Formula, Case, Theory, Remark, Result
amorphous Si4O5N2, "one CH4 molecule, at one cell's lowest site, centred 2.84 Å from the nearest atom of the undisturbed glass, closest contact H to O 2.54 Å, at rest", r2SCAN+rVV10, a learned potential made the glass, harmonic wavenumber of the guest with the glass held still (7th highest mode) 1340 cm-1; harmonic wavenumber of the guest with the glass held still (8th highest mode) 1320 cm-1; harmonic wavenumber of the guest with the glass held still (9th highest mode) 1300 cm-1; harmonic wavenumber of the guest with the glass held still (10th highest mode) 360 cm-1; harmonic wavenumber of the guest with the glass held still (11th highest mode) 280 cm-1; harmonic wavenumber of the guest with the glass held still (12th highest mode) 270 cm-1
"amorphous Si44O66 (SiOₓ, x = 1.5)", "one H2 molecule, at the top of the barrier for crossing a ring of 10 Si and 9 O at one periodic cell's bottleneck, centred 2.51 Å from the nearest atom of the undisturbed structure, closest gas–glass contact H–O 2.22 Å", r2SCAN+rVV10, the glass is a bond-switching model, harmonic wavenumber of the guest with the glass held still (highest mode) 4410 cm-1; harmonic wavenumber of the guest with the glass held still (2nd highest mode) 430 cm-1; harmonic wavenumber of the guest with the glass held still (3rd highest mode) 340 cm-1; harmonic wavenumber of the guest with the glass held still (4th highest mode) 250 cm-1; harmonic wavenumber of the guest with the glass held still (5th highest mode) 170 cm-1
amorphous-phase Al2SiO5, "one triplet O2 molecule, static structure, most stable location in one simulation box, center-to-nearest-atom distance in undisturbed glass: 2.49 Å, shortest contact: O···Al 2.22 Å", r2SCAN+rVV10, a learned potential made the glass; the search can miss sites where the gas takes an electron or reacts, harmonic wavenumber of the guest with the glass held still (highest mode) 1580 cm-1; harmonic wavenumber of the guest with the glass held still (2nd highest mode) 280 cm-1; harmonic wavenumber of the guest with the glass held still (3rd highest mode) 220 cm-1; harmonic wavenumber of the guest with the glass held still (4th highest mode) 160 cm-1; harmonic wavenumber of the guest with the glass held still (5th highest mode) 110 cm-1; harmonic wavenumber of the guest with the glass held still (6th highest mode) 80 cm-1
densified vitreous SiO2, "one H2O molecule, at the top of the barrier for crossing a ring of 7 Si and 7 O at one periodic cell's bottleneck, centred 2.16 Å from the nearest atom of the undisturbed structure, closest gas–glass contact H–O 1.87 Å", r2SCAN+rVV10, the glass is a bond-switching model; a lower path may be missing, harmonic wavenumber of the guest with the glass held still (highest mode) 3840 cm-1; harmonic wavenumber of the guest with the glass held still (2nd highest mode) 3720 cm-1; harmonic wavenumber of the guest with the glass held still (3rd highest mode) 1610 cm-1; harmonic wavenumber of the guest with the glass held still (4th highest mode) 510 cm-1; harmonic wavenumber of the guest with the glass held still (5th highest mode) 420 cm-1; harmonic wavenumber of the guest with the glass held still (6th highest mode) 380 cm-1
7 at.% F-doped silica glass (SiOF) modeled as Si36F8O68, "one NO molecule, static structure, most stable location in one simulation box, center-to-nearest-atom distance in undisturbed glass: 3.12 Å, shortest contact: N···O 2.91 Å", r2SCAN+rVV10, the glass is a bond-switching model; the search can miss sites where the gas takes an electron or reacts, harmonic wavenumber of the guest with the glass held still (highest mode) 1990 cm-1; harmonic wavenumber of the guest with the glass held still (2nd highest mode) 130 cm-1; harmonic wavenumber of the guest with the glass held still (3rd highest mode) 80 cm-1; harmonic wavenumber of the guest with the glass held still (4th highest mode) 70 cm-1; harmonic wavenumber of the guest with the glass held still (5th highest mode) 50 cm-1; harmonic wavenumber of the guest with the glass held still (6th highest mode) 50 cm-1
amorphous SiBCN network in which 8% of the atoms are hydrogen (simulation cell Si28B24N54C8H10), "one NH3 molecule, static structure, most stable location in one simulation box, center-to-nearest-atom distance in undisturbed glass: 1.95 Å, shortest contact: N···B 1.61 Å", r2SCAN+rVV10, "the glass is a bond-switching model; for the intact gas, which may also react with the glass", harmonic wavenumber of the guest with the glass held still (7th highest mode) 960 cm-1; harmonic wavenumber of the guest with the glass held still (8th highest mode) 900 cm-1; harmonic wavenumber of the guest with the glass held still (9th highest mode) 540 cm-1; harmonic wavenumber of the guest with the glass held still (10th highest mode) 480 cm-1; harmonic wavenumber of the guest with the glass held still (11th highest mode) 360 cm-1; harmonic wavenumber of the guest with the glass held still (12th highest mode) 270 cm-1
hydrogenated amorphous silicon nitride (SiN:H) with 20% H (modelled as Si44N62H26), "one He atom, at one cell's lowest site, centred 2.18 Å from the nearest atom of the undisturbed glass, closest contact He to H 2.25 Å, at rest", r2SCAN+rVV10, the glass is a bond-switching model, harmonic wavenumber of the guest with the glass held still (highest mode) 250 cm-1; harmonic wavenumber of the guest with the glass held still (2nd highest mode) 180 cm-1; harmonic wavenumber of the guest with the glass held still (3rd highest mode) 100 cm-1
hydrogen-free silicon oxycarbide glass with 9 atomic percent carbon (simulated as Si42C10O64), "one NH3 molecule, transition-state structure in a ring of 14 Si, 2 C and 12 O atoms at the bottleneck of a single cell, with a closest contact of 2.45 Å (H–O), centered 2.97 Å from the nearest atom in the unperturbed amorphous network", r2SCAN+rVV10, "the glass is a bond-switching model; for the intact gas, which may also react with the glass; a lower path may be missing", harmonic wavenumber of the guest with the glass held still (highest mode) 3590 cm-1; harmonic wavenumber of the guest with the glass held still (2nd highest mode) 3570 cm-1; harmonic wavenumber of the guest with the glass held still (3rd highest mode) 3450 cm-1; harmonic wavenumber of the guest with the glass held still (4th highest mode) 1650 cm-1; harmonic wavenumber of the guest with the glass held still (5th highest mode) 1630 cm-1; harmonic wavenumber of the guest with the glass held still (6th highest mode) 1000 cm-1
amorphous sp²-BN, "one H2 molecule, static structure, most stable location in one simulation box, center-to-nearest-atom distance in undisturbed glass: 2.99 Å, shortest contact: H···N 2.99 Å", r2SCAN+rVV10, "the glass is a bond-switching model; for the intact gas, which may also react with the glass", harmonic wavenumber of the guest with the glass held still (highest mode) 4320 cm-1; harmonic wavenumber of the guest with the glass held still (2nd highest mode) 290 cm-1; harmonic wavenumber of the guest with the glass held still (3rd highest mode) 240 cm-1; harmonic wavenumber of the guest with the glass held still (4th highest mode) 190 cm-1; harmonic wavenumber of the guest with the glass held still (5th highest mode) 140 cm-1
amorphous InGaZnO4, "one He atom, at one cell's bottleneck, in a ring of 3 Ga, 1 Zn and 4 O atoms, centred 1.67 Å from the nearest atom of the undisturbed glass, closest contact He to O 2.05 Å, at the transition state", r2SCAN+rVV10, a learned potential made the glass, harmonic wavenumber of the guest with the glass held still (highest mode) 790 cm-1; harmonic wavenumber of the guest with the glass held still (2nd highest mode) 460 cm-1
OSG (SiCOH) with two methyl groups per three Si atoms (modeled as Si27C18O45H54), "one CH4 molecule, saddle point at one cell's diffusion bottleneck, centred 1.4 Å from the closest atom of the pristine glass, with a shortest contact of 2.01 Å (H–H)", r2SCAN+rVV10, "the glass is a bond-switching model; what the saddle joins is unconfirmed; the barrier is only a lower bound for its path; one of the path's saddles is unconfirmed, so the barrier may be too low; a lower path may be missing", harmonic wavenumber of the guest with the glass held still (highest mode) 3180 cm-1; harmonic wavenumber of the guest with the glass held still (2nd highest mode) 3160 cm-1; harmonic wavenumber of the guest with the glass held still (3rd highest mode) 3130 cm-1; harmonic wavenumber of the guest with the glass held still (4th highest mode) 3030 cm-1; harmonic wavenumber of the guest with the glass held still (5th highest mode) 1550 cm-1; harmonic wavenumber of the guest with the glass held still (6th highest mode) 1550 cm-1
non-crystalline SiCN hydrogenated to 39 at.% H (cell formula Si36N22C28H54), "one CO2 molecule, migration saddle point at a single cell's bottleneck, within a ring of 13 Si, 10 C and 3 N, nearest atom of the unperturbed glass 1.98 Å from the center, O–H the shortest contact at 2.27 Å", r2SCAN+rVV10, "the glass is a bond-switching model; for the intact gas, which may also react with the glass", harmonic wavenumber of the guest with the glass held still (7th highest mode) 130 cm-1; harmonic wavenumber of the guest with the glass held still (8th highest mode) 50 cm-1
phosphosilicate glass with one P to eight Si (modelled as Si32P4O74), "one N2 molecule, at one cell's bottleneck, in a ring of 9 Si and 9 O atoms, centred 1.45 Å from the nearest atom of the undisturbed glass, closest contact N to O 2.60 Å, at the transition state", r2SCAN+rVV10, the glass is a bond-switching model, harmonic wavenumber of the guest with the glass held still (highest mode) 2500 cm-1; harmonic wavenumber of the guest with the glass held still (2nd highest mode) 270 cm-1; harmonic wavenumber of the guest with the glass held still (3rd highest mode) 240 cm-1; harmonic wavenumber of the guest with the glass held still (4th highest mode) 200 cm-1; harmonic wavenumber of the guest with the glass held still (5th highest mode) 150 cm-1
CH2-bridged OSG (SiCOH) with CH2 at 25% of the bridging sites (modeled as Si32C16O48H32), "one H2O molecule, at the top of the barrier for crossing a ring of 7 Si and 7 O at one periodic cell's bottleneck, centred 2.32 Å from the nearest atom of the undisturbed structure, closest gas–glass contact H–O 1.78 Å", r2SCAN+rVV10, the glass is a bond-switching model, harmonic wavenumber of the guest with the glass held still (7th highest mode) 280 cm-1; harmonic wavenumber of the guest with the glass held still (8th highest mode) 240 cm-1
Si22C22O33H66 supercell representing low-k OSG (SiCOH) with one terminal methyl per Si, "one Ne atom, static structure, most stable location in one simulation box, center-to-nearest-atom distance in undisturbed glass: 2.54 Å, shortest contact: Ne···H 2.61 Å", r2SCAN+rVV10, the glass is a bond-switching model, harmonic wavenumber of the guest with the glass held still (highest mode) 80 cm-1; harmonic wavenumber of the guest with the glass held still (2nd highest mode) 60 cm-1; harmonic wavenumber of the guest with the glass held still (3rd highest mode) 40 cm-1
non-crystalline SiCN hydrogenated to 21 at.% H (cell formula Si46N32C26H28), "one NH3 molecule, transition-state structure in a ring of 11 Si, 5 C and 6 N atoms at the bottleneck of a single cell, with a closest contact of 1.85 Å (H–N), centered 1.79 Å from the nearest atom in the unperturbed amorphous network", r2SCAN+rVV10, "the glass is a bond-switching model; for the intact gas, which may also react with the glass", harmonic wavenumber of the guest with the glass held still (7th highest mode) 430 cm-1; harmonic wavenumber of the guest with the glass held still (8th highest mode) 390 cm-1; harmonic wavenumber of the guest with the glass held still (9th highest mode) 320 cm-1; harmonic wavenumber of the guest with the glass held still (10th highest mode) 250 cm-1; harmonic wavenumber of the guest with the glass held still (11th highest mode) 140 cm-1